First-principles data

Crystal & Space group & Case & Theory & Remark & Result \\
\hline
LaCu2Ga3 & P6/mmm, No. 191 & neutral Cu-on-Ga antisite, 36 atoms per supercell & r²SCAN & - & electronic density of states near the Fermi level (within about 0.4 eV) 0.301 states/eV per atom \\
TaIr & I4_1/amd, No. 141 & Nb on the Ta site, substitution level 1/18 & optB86b-vdW & - & electronic density of states near the Fermi level (within about 0.4 eV) 0.613 states/eV per atom \\
YAgAl4Ge2 & R-3m, No. 166 & Cu on the Ag site, substitution level 1/4 & LDA & - & electronic density of states near the Fermi level (within about 0.4 eV) 0.237 states/eV per atom \\
CaCu2P2 & I4/mmm, No. 139 & As on the P site, substitution level 1/18 & BEEF-vdW & - & electronic density of states near the Fermi level (within about 0.4 eV) 0.272 states/eV per atom \\
YAuGa6 & P4/mmm, No. 123 & neutral C interstitial, 32 atoms per supercell & r²SCAN & - & electronic density of states near the Fermi level (within about 0.4 eV) 0.310 states/eV per atom \\
BaCrS3 & P63/mmc & Yb substituting for Ba, 25% Yb & optB86b-vdW+SOC & 4f moments left out & electronic density of states near the Fermi level (within about 0.4 eV) 0.538 states/eV per atom; net spin magnetic moment per cell 7.922 μ_B; largest on-site spin moment 1.915 μ_B; largest absolute orbital contribution to an atom's magnetic moment 0.031 μ_B \\
L12 TiRh3 & - & As on the Ti site, substitution level 1/8 & HISS & - & electronic density of states near the Fermi level (within about 0.4 eV) 0.491 states/eV per atom \\
Zr3Ta4C7 & C2/m, No. 12 & - & HSE12 & - & electronic density of states near the Fermi level (within about 0.4 eV) 0.196 states/eV per atom \\
Hf6CoSe2 & P31m, No. 157 & Te on the Se site, substitution level 1/6 & r²SCAN+rVV10 & - & electronic density of states near the Fermi level (within about 0.4 eV) 0.542 states/eV per atom \\
TiCo6Sn6 & P6/mmm, No. 191 & - & BEEF-vdW & - & electronic density of states near the Fermi level (within about 0.4 eV) 1.010 states/eV per atom; electron spin polarization in an energy window around EF 3.16 %; largest on-site spin moment 0.609 μ_B \\
V6AlSn & Pm-3 & - & GGA-PBEsol & doubtful: the average over energy may be far from the value at the Fermi level itself, and can even change the other way & electronic density of states near the Fermi level (within about 0.4 eV) 1.402 states/eV per atom \\
TaW3S2Se6 & P3m1, No. 156 & neutral Se vacancy (site 2 of 6), 36 atoms per supercell & LAK & doubtful: the average over energy may be far from the value at the Fermi level itself, and can even change the other way & electronic density of states near the Fermi level (within about 0.4 eV) 0.197 states/eV per atom \\
Zr3CoRuSn3 & P-62c, No. 190 & - & BLYP & - & electronic density of states near the Fermi level (within about 0.4 eV) 0.588 states/eV per atom \\
Ta3Mo & Fm-3m, No. 225 & neutral Ta vacancy (next to 4 Mo and 4 Ta), 32 atoms per supercell & r²SCAN & - & electronic density of states near the Fermi level (within about 0.4 eV) 0.977 states/eV per atom \\
NbW4S8Se2 & Cm, No. 8 & neutral W-on-Se antisite (site 1 of 2), 30 atoms per supercell & optB88-vdW & doubtful: the average over energy may be far from the value at the Fermi level itself, and can even change the other way & electronic density of states near the Fermi level (within about 0.4 eV) 0.258 states/eV per atom \\
CaF2-type CoSi2 & - & Cr on the Si site, substitution level 1/16 & LDA & - & electronic density of states near the Fermi level (within about 0.4 eV) 0.382 states/eV per atom \\
Zr3IrRhAuZn3 & P3, No. 143 & - & r²SCAN & - & electronic density of states near the Fermi level (within about 0.4 eV) 0.591 states/eV per atom \\
HfPd2Si2 & I4/mmm, No. 139 & neutral Pd-on-Hf antisite, 25 atoms per supercell & GGA-PBEsol & - & electronic density of states near the Fermi level (within about 0.4 eV) 0.485 states/eV per atom \\
CaY2AlO & P4/mmm, No. 123 & neutral Y-on-Al antisite, 30 atoms per supercell & HSE06 & - & electronic density of states near the Fermi level (within about 0.4 eV) 0.494 states/eV per atom \\
MgSc5N6 & C2/m & - & HISS & - & electronic density of states near the Fermi level (within about 0.4 eV) 0.268 states/eV per atom \\
SrIr2Zn & R-3m, No. 166 & neutral Ir vacancy, 32 atoms per supercell & r²SCAN & - & electronic density of states near the Fermi level (within about 0.4 eV) 0.617 states/eV per atom \\
TaNbRu4Rh2 & Pmm2, No. 25 & neutral Ru vacancy (site 4 of 4), 32 atoms per supercell & GGA-PBEsol & - & electronic density of states near the Fermi level (within about 0.4 eV) 0.946 states/eV per atom \\
Ba5Ca & Amm2, No. 38 & - & optB88-vdW & - & electronic density of states near the Fermi level (within about 0.4 eV) 1.560 states/eV per atom \\
Sc5P4Se & I4/m, No. 87 & - & MS0 & - & electronic density of states near the Fermi level (within about 0.4 eV) 0.194 states/eV per atom \\
MnAl2 & Fddd & Si substituting for Al, 25% Si & LDA & doubtful: the cells may differ in a second way, such as a distortion that only some of them made, so their differences needn't come from the stated change & electronic density of states near the Fermi level (within about 0.4 eV) 0.673 states/eV per atom; electron spin polarization in an energy window around EF -9.09 %; net spin magnetic moment per cell 2.005 μ_B; largest on-site spin moment 1.214 μ_B \\
Mg3RhAg & Cmcm & neutral Mg vacancy (next to 2 Ag, 9 Mg and 3 Rh), 30-atom cell & HSE06 & - & electronic density of states near the Fermi level (within about 0.4 eV) 0.341 states/eV per atom \\
MnPt5P & P4/mmm & neutral P interstitial, 28-atom cell & AM05 & - & electronic density of states near the Fermi level (within about 0.4 eV) 0.397 states/eV per atom; electron spin polarization in an energy window around EF 11.67 %; net spin magnetic moment per cell 17.47 μ_B; largest on-site spin moment 3.853 μ_B \\
CaYAgIn & F-43m & Si substituting for In, 1 in 8 & HSE06 & - & electronic density of states near the Fermi level (within about 0.4 eV) 0.385 states/eV per atom \\
Ti2Ir2Co2ZnGa & P-4m2, No. 115 & Mg on the Ti site (site 2 of 2), substitution level 1/8 & r²SCAN & - & electronic density of states near the Fermi level (within about 0.4 eV) 0.394 states/eV per atom; electron spin polarization in an energy window around EF 22.18 %; net spin magnetic moment per cell 3.468 μ_B; largest on-site spin moment 1.012 μ_B \\
CaPd4Ga6 & P-6m2 & Au substituting for Pd (9-fold site), 1 in 12 & r²SCAN+rVV10 & - & electronic density of states near the Fermi level (within about 0.4 eV) 0.326 states/eV per atom \\
Co2Pd3Ni3 & Cm, No. 8 & - & r²SCAN & - & electronic density of states near the Fermi level (within about 0.4 eV) 1.000 states/eV per atom; electron spin polarization in an energy window around EF -71.95 %; largest on-site spin moment 2.114 μ_B \\
Ti4Co7Si6 & Im-3m & neutral Co-on-Ti antisite, 34-atom cell & r²SCAN & doubtful: the average over energy may be far from the value at the Fermi level itself, and can even change the other way & electronic density of states near the Fermi level (within about 0.4 eV) 0.350 states/eV per atom; electron spin polarization in an energy window around EF 7.28 % \\